First-principles data

## NiSbO<sub>4</sub> in #109
HSE06 hybrid DFT results
net spin moment: 0.17 μB per atom

## stannite CuMn<sub>2</sub>InSe<sub>4</sub>
r2SCAN+rVV10 results
net spin moment: 0.00 μB per atom

## Co3PtNi2 in P2/m
TM results
net spin moment: 1.18 μB per atom

## Fe3Si in Fm-3m, -1.5% uniaxial strain along [111]
HSE06 hybrid DFT results
net spin moment: 2.02 μB per atom
lab value: unstrained Fe3Si (D0_3, Fm-3m): saturation moment per atom 1.15 μB (polycrystal, 300 K, MPMS magnetometry)

## FePd<sub>2</sub>Pt<sub>5</sub> in #139, at 1.5 GPa
BEEF-vdW results
net spin moment: 0.68 μB per atom

## Eu<sub>2</sub>H<sub>3</sub>Cl in #164, +2.4% biaxial strain in the (0001) plane
HISS results
net spin moment: 2.33 μB per atom

## Co<sub>2</sub>Pd<sub>2</sub>Fe<sub>3</sub> in #107
DFT (PBEsol) results
net spin moment: 1.75 μB per atom

## MnIn<sub>2</sub>S<sub>2</sub>Se<sub>2</sub> in #5, spins parallel
LDA+U results
net spin moment: 0.71 μB per atom

## MnCoGe in #107
PBEsol+SOC results
net spin moment: 0.98 μB per atom
lab value: MnCoGe (TiNiSi type, Pnma): saturation moment per atom 1.38 μB (approximate)

## Ag<sub>2</sub>CoI<sub>4</sub> in #111, spins 120° spiral
rVV10 results
net spin moment: 0.00 μB per atom

## Cr3RuAl4 in P4/mmm
r2SCAN+rVV10 results
net spin moment: 1.17 μB per atom

## TiV<sub>2</sub>CrN<sub>4</sub> in #160, on the lattice of TiNb2CrN4
DFT (PBEsol) results
remark: doubtful
net spin moment: 0.19 μB per atom

## Fe<sub>4</sub>CoNi<sub>2</sub> in #42, +2% biaxial strain in the (001) plane
DFT (PBEsol) results
net spin moment: 1.86 μB per atom

## LuVBiO in Pmma
r2SCAN+D3(BJ) results
net spin moment: 0.00 μB per atom

## Hf<sub>4</sub>FeIr<sub>3</sub> in #139
rev-vdW-DF2 results
net spin moment: 0.14 μB per atom

## CoFe6 in R-3m, on the lattice of CoCu6
vdW-DF2 results
net spin moment: 1.26 μB per atom